Task: estimate the DFT-r2SCAN result for Ta2VN5 (Cmcm).
Answer: net moment 0.00 μB per atom